Simulation summary

We ran DFT-r2SCAN on TmAl [Pbcm] and found that its interband ε2 at 0.5 eV is 69, its interband ε2 at 0.75 eV is 48, its interband ε2 at 1 eV is 42, its interband ε2 at 1.25 eV is 32, its interband ε2 at 1.5 eV is 30 and its interband ε2 at 2 eV is 20. We ran DFT-r2SCAN on Sc3Pd2Cu [P-3m1] and found that its interband ε2 at 0.5 eV is 36, its interband ε2 at 0.75 eV is 13, its interband ε2 at 1 eV is 10, its interband ε2 at 1.25 eV is 10, its interband ε2 at 1.5 eV is 7.3 and its interband ε2 at 2 eV is 5.3. We ran DFT-r2SCAN on V6CrGe [Amm2] and found that its interband ε2 at 3 eV is 25 and its interband ε2 at 5 eV is 9.7. We ran DFT-r2SCAN on NaZn13-type LaCo13 and found that its interband ε2 at 0.5 eV is 114, its interband ε2 at 0.75 eV is 74, its interband ε2 at 1 eV is 43, its interband ε2 at 1.25 eV is 30, its interband ε2 at 1.5 eV is 26 and its interband ε2 at 2 eV is 22. When Li2Mg2RhPdZn2 [P-4m2] is calculated with DFT-r2SCAN, the interband ε2 at 0.5 eV is 68, the interband ε2 at 0.75 eV is 31, the interband ε2 at 1 eV is 27, the interband ε2 at 1.25 eV is 21, the interband ε2 at 1.5 eV is 13 and the interband ε2 at 2 eV is 8.4. When LaIrSb [P-62m] is calculated with DFT-r2SCAN, the interband ε2 at 3 eV is 20 and the interband ε2 at 5 eV is 14. When Nb4Ni2N [Fd-3m] is calculated with DFT-r2SCAN, the interband ε2 at 3 eV is 22 and the interband ε2 at 5 eV is 11. When SrRuSn3 [I4mm] is calculated with DFT-r2SCAN, the interband ε2 at 0.5 eV is 52, the interband ε2 at 0.75 eV is 31, the interband ε2 at 1 eV is 25, the interband ε2 at 1.25 eV is 39, the interband ε2 at 1.5 eV is 23 and the interband ε2 at 2 eV is 16. When Pd2GaTe3 [P-3m1] is calculated with r²SCAN+rVV10, the interband ε2 at 0.5 eV is 54, the interband ε2 at 0.75 eV is 57, the interband ε2 at 1 eV is 61, the interband ε2 at 1.25 eV is 64, the interband ε2 at 1.5 eV is 40 and the interband ε2 at 2 eV is 25. We ran DFT-r2SCAN on TmCo2Si2 [I4/mmm] and found that its interband ε2 at 3 eV is 13 and its interband ε2 at 5 eV is 7.0. When Ce2TiReN6 [P2_1/c] is calculated with DFT-r2SCAN, the interband ε2 at 0.5 eV is 16, the interband ε2 at 0.75 eV is 13, the interband ε2 at 1 eV is 11, the interband ε2 at 1.25 eV is 14, the interband ε2 at 1.5 eV is 17 and the interband ε2 at 2 eV is 18. We ran DFT-r2SCAN on ScZrNi2 [Amm2] and found that its interband ε2 at 0.5 eV is 81, its interband ε2 at 0.75 eV is 55, its interband ε2 at 1 eV is 32, its interband ε2 at 1.25 eV is 24, its interband ε2 at 1.5 eV is 23 and its interband ε2 at 2 eV is 22. We ran DFT-r2SCAN on Ba2Pd3In [R-3m] and found that its interband ε2 at 3 eV is 9.5 and its interband ε2 at 5 eV is 6.3. We ran DFT-r2SCAN on YZrZn10 [Pmmm] and found that its interband ε2 at 0.5 eV is 63, its interband ε2 at 0.75 eV is 31, its interband ε2 at 1 eV is 26, its interband ε2 at 1.25 eV is 25, its interband ε2 at 1.5 eV is 23 and its interband ε2 at 2 eV is 21. We ran DFT-r2SCAN on Zr9S2 [I4_1/amd] and found that its interband ε2 at 0.5 eV is 84, its interband ε2 at 0.75 eV is 63, its interband ε2 at 1 eV is 42, its interband ε2 at 1.25 eV is 33, its interband ε2 at 1.5 eV is 32 and its interband ε2 at 2 eV is 23. We ran DFT-r2SCAN on SrLa2Zn3 [P4/mmm] and found that its interband ε2 at 0.5 eV is 76, its interband ε2 at 0.75 eV is 45, its interband ε2 at 1 eV is 39, its interband ε2 at 1.25 eV is 29, its interband ε2 at 1.5 eV is 23 and its interband ε2 at 2 eV is 18.